According to r2SCAN, CuAgZn (C2/m) has an imaginary dielectric function ε2 (interband only) at 0.5 eV of 50, an imaginary dielectric function ε2 (interband only) at 0.75 eV of 19, an imaginary dielectric function ε2 (interband only) at 1 eV of 6.8, an imaginary dielectric function ε2 (interband only) at 1.25 eV of 3.2, an imaginary dielectric function ε2 (interband only) at 1.5 eV of 1.9 and an imaginary dielectric function ε2 (interband only) at 2 eV of 1.7. At the r2SCAN level, the Zr-Nb-Ga compound Zr3Nb2Ga3 (P6_3/mcm, No. 193) shows an imaginary dielectric function ε2 (interband only) at 0.5 eV of 45, an imaginary dielectric function ε2 (interband only) at 0.75 eV of 33, an imaginary dielectric function ε2 (interband only) at 1 eV of 33, an imaginary dielectric function ε2 (interband only) at 1.25 eV of 28, an imaginary dielectric function ε2 (interband only) at 1.5 eV of 27 and an imaginary dielectric function ε2 (interband only) at 2 eV of 25. According to r2SCAN, SrMg8Al4 (I4/mmm) has an imaginary dielectric function ε2 (interband only) at 0.5 eV of 111, an imaginary dielectric function ε2 (interband only) at 0.75 eV of 83, an imaginary dielectric function ε2 (interband only) at 1 eV of 63, an imaginary dielectric function ε2 (interband only) at 1.25 eV of 49, an imaginary dielectric function ε2 (interband only) at 1.5 eV of 37 and an imaginary dielectric function ε2 (interband only) at 2 eV of 21. At the r2SCAN level, the Y-Rh-Ga compound Y3RhGa3 (C2/m, No. 12) shows an imaginary dielectric function ε2 (interband only) at 0.5 eV of 51, an imaginary dielectric function ε2 (interband only) at 0.75 eV of 41, an imaginary dielectric function ε2 (interband only) at 1 eV of 30, an imaginary dielectric function ε2 (interband only) at 1.25 eV of 28, an imaginary dielectric function ε2 (interband only) at 1.5 eV of 21 and an imaginary dielectric function ε2 (interband only) at 2 eV of 16. At the r2SCAN level, the Zr-Tl compound ZrTl (P4/mmm, No. 123) shows an imaginary dielectric function ε2 (interband only) at 3 eV of 17 and an imaginary dielectric function ε2 (interband only) at 5 eV of 13. According to r2SCAN, the Sc-Cu-Zn compound ScCuZn2 (Cmcm, No. 63) has an imaginary dielectric function ε2 (interband only) at 0.5 eV of 70, an imaginary dielectric function ε2 (interband only) at 0.75 eV of 52, an imaginary dielectric function ε2 (interband only) at 1 eV of 35, an imaginary dielectric function ε2 (interband only) at 1.25 eV of 23, an imaginary dielectric function ε2 (interband only) at 1.5 eV of 23 and an imaginary dielectric function ε2 (interband only) at 2 eV of 22. According to r2SCAN, the Y-Au-In compound YAu2In (P6_3/mmc, No. 194) has an imaginary dielectric function ε2 (interband only) at 0.5 eV of 73, an imaginary dielectric function ε2 (interband only) at 0.75 eV of 49, an imaginary dielectric function ε2 (interband only) at 1 eV of 30, an imaginary dielectric function ε2 (interband only) at 1.25 eV of 22, an imaginary dielectric function ε2 (interband only) at 1.5 eV of 14 and an imaginary dielectric function ε2 (interband only) at 2 eV of 13. At the r2SCAN level, the Mg-Hf-Pd compound MgHf5Pd6 (Immm, No. 71) shows an imaginary dielectric function ε2 (interband only) at 3 eV of 6.4 and an imaginary dielectric function ε2 (interband only) at 5 eV of 13.